Computed values

* zinc-blende GaAs (F-43m), Ga on As's site next to S on As's site, charge 0, spin 1/2, about C1 symmetry, nucleus: Ga with 1 Ga at 2.38 Å, 2 As at 2.47 to 2.49 Å and 1 S at 2.52 Å, 2.38 Å from the atom with the most spin: r2SCAN on HSE06 geometries (remark: sensitive to the k-mesh) net spin on the atom (in its Voronoi cell) 0.014 electrons